Simulation summary

Co$_8$FeS$_8$ [Fm$\bar{3}$m, no. 225] | PBEsol | heat of formation: -0.61 eV per atom
Al$_5$As$_3$GaP$_3$ [P3m1, no. 156], neutral P-on-As antisite (site 2 of 3), 48-site supercell | r²SCAN | mean radial shift ⟨Δr⟩ of the defect's first neighbours (negative if inward): -0.056 Å | maximum host-atom displacement: 0.075 Å
CsCl-type ruthenium aluminide (110) surface, d$_{slab}$ = 8.4 Å | r²SCAN | DOS within ~0.2 eV of E$_F$: 0.808 states/eV per atom
hafnium oxide [P$\bar{3}$m1, no. 164], two-dimensional crystal, 1L nanosheet | PBE+D3(BJ) | heat of formation: -3.30 eV per atom
arsenopyrite iron arsenic sulfide (001) surface, d$_{slab}$ = 7.8 Å | LDA (remark: doubtful) | mean NN distance: 2.156 Å | z$_{max}$ − z$_{min}$ of the slab's atomic positions: 6.024 Å | shortest interatomic distance: 2.082 Å
NiAs-type chromium antimonide (10$\bar{1}$0) surface, d$_{slab}$ = 13.9 Å | LDA (remark: doubtful: a reported test of magnetic order or of stability may not show what is said of it) | spin polarization near E$_F$: 38.83 %
Sc7AlN8 [C2/m], S substituting for N (site 2 of 4), 1 in 16 | PBEsol | a: 13.76 Å | unit cell dimension b: 3.164 Å | unit-cell edge length c: 10.47 Å | average of the 6 shortest interatomic distances from the doping site: 2.391 Å | change in average atomic volume: 3.074 %
MoO3 [Pm-3m], neutral O vacancy, 32-atom cell, O-rich | PBEsol | formation energy E$_f$: 1.74 eV
S$_3$Sb$_4$Se$_3$ [Pm, no. 6] | PBE+D3(BJ) | volume per atom: 25.1 Å^3/atom
GeSiW [Ibam, no. 72] | r²SCAN | DOS within ~0.4 eV of E$_F$: 0.158 states/eV per atom
GaAlO3 [R-3], neutral O vacancy, 40-atom cell, from the pure elements | r²SCAN | formation energy E$_f$: 5.85 eV
C$_2$HfSi [R3m, no. 160], Al replacing Si, site fraction 1/7 | revTPSS (remark: doubtful: it includes the strain energy of another functional's geometry) | substitution energy: 0.76 eV
C$_2$GeSi$_3$ [I$\bar{4}$m2, no. 119], B replacing C, site fraction 1/10 | PBE | a: 3.284 Å | unit-cell edge length c: 15.07 Å | average of the 4 shortest interatomic distances from the doping site: 1.989 Å | change in average atomic volume: 1.319 %
nickel germanide, (001)-cut slab, ≈9-Å-thick layer | rev-vdW-DF2 | vacuum work function: 4.62 eV
Ag$_2$CoCu (110) surface [P4mm, no. 99], d$_{slab}$ = 5.8 Å | PBEsol (remark: doubtful) | DOS within ~0.2 eV of E$_F$: 0.917 states/eV per atom
hexagonal La2O2S [P-3m1], (10-11) surface, 6.2 Å film | PBEsol+D3(BJ) (remark: doubtful: it includes the strain energy of another functional's geometry) | specific surface energy: 0.94 J/m2